{"formula": "α-quartz SiO2", "sg": "P3_221", "case": "O monovacancy, charge -1, spin 1/2, about C1 symmetry, nucleus: O with 2 Si at 1.60 to 1.61 Å, 3.79 Å from the atom with the most spin", "xc": "HSE06", "remark": "a lower, rearranged state exists", "net p spin on the atom (in its PAW sphere) [electrons]": 0.003}
{"formula": "monoclinic HfO2", "sg": "P21/c", "case": "C on O's site next to interstitial F, charge 0, spin 1/2, on the O site with 3 Hf at a mean 2.08 Å, about C1 symmetry, nucleus: O with 1 C at 1.44 Å and 3 Hf at 2.11 to 2.21 Å, 1.44 Å from the atom with the most spin", "xc": "HSE06", "remark": "a lower, rearranged state exists", "net p spin on the atom (in its PAW sphere) [electrons]": 0.074}
{"formula": "InGaZnO4", "sg": "P2/m", "case": "O self-interstitial paired with Si substituting for Ga, Ga and Zn ordered in rows, charge 0, spin 1/2, about C1 symmetry, nucleus: O with 2 Ga at 1.86 to 2.10 Å and 2 Zn at 1.93 to 2.01 Å, 4.61 Å from the atom with the most spin", "xc": "HSE06", "remark": "this charge is never the stable one", "net p spin on the atom (in its PAW sphere) [electrons]": 0.020}
{"formula": "α-GaN", "case": "Ga monovacancy paired with B substituting for Ga, charge 0, spin 3/2, about C1 symmetry, nucleus: N with 1 B at 1.60 Å and 2 Ga at 1.99 to 2.00 Å, with the most spin", "xc": "HSE06", "net p spin on the atom (in its PAW sphere) [electrons]": 0.542}
{"formula": "sinoite (Si2N2O)", "case": "H interstitial paired with Al substituting for Si, charge +1, spin 1/2, about C1 symmetry, nucleus: O with 2 Si at 1.60 to 1.64 Å, 2.64 Å from the atom with the most spin", "xc": "HSE06", "net p spin on the atom (in its PAW sphere) [electrons]": 0.027}
{"formula": "beta-Si3N4", "case": "Ga substituting for Si, charge 0, spin 1/2, about Cs symmetry, nucleus: N with 3 Si at 1.74 to 1.76 Å, 2.82 Å from the atom with the most spin, mean of 2 alike", "xc": "HSE06", "net p spin on the atom (in its PAW sphere) [electrons]": 0.074}
{"formula": "α-Al2O3", "sg": "R-3c", "case": "Ge on Al's site next to a vacancy of Al, charge 0, spin 1, about C1 symmetry, nucleus: O with 4 Al at 1.86 to 2.04 Å, 2.3 Å from the atom with the most spin, mean of 2 alike", "xc": "HSE06", "remark": "the ground state is unsure", "net p spin on the atom (in its PAW sphere) [electrons]": 0.114}
{"formula": "monoclinic ZrO2", "sg": "P2_1/c", "case": "O self-interstitial paired with a H interstitial, charge 0, spin 1/2, about C1 symmetry, nucleus: O with 3 Zr at 2.04 to 2.13 Å, 2.38 Å from the atom with the most spin", "xc": "HSE06", "remark": "this charge is never the stable one", "net p spin on the atom (in its PAW sphere) [electrons]": 0.062}